RPBE + Boltzmann transport with electron-phonon scattering gives γ-titanium monohydride in P42/mmc (remark: the same calculation in r2SCAN missed its lab check on Hall coefficients for a constant mean free path; the lattice has imaginary phonons at 295 K in one or more functionals; so anisotropic that a polycrystal's value can lie far from the mean; may not be converged) a low-field ordinary Hall constant at 295 K for a field applied along the a direction (positive if hole-like) of 0.350 ×10⁻¹⁰ m³/C, an ordinary weak-field Hall coefficient at 295 K with the field along the c axis (negative for electron-like carriers) of 0.035 ×10⁻¹⁰ m³/C, an ordinary Hall coefficient R0 in the weak-field limit at 295 K, averaged over directions (negative for electron-like carriers) of 0.245 ×10⁻¹⁰ m³/C and a Hall mobility μH limited by electron-phonon scattering (T = 295 K, from orientationally averaged quantities) of 0.67 cm²/(V s). rev-vdW-DF2//r2SCAN+rVV10 predicts that NF3/Si(100)-(2×1)-H (one H bonded to each dimer atom) (molecular adsorption, coverage 0.85 nm⁻²) (remark: not checked against measurements; at best metastable, as a reacted form is lower in r2SCAN+rVV10) has an adsorption energy (negative if bound) of -0.13 eV.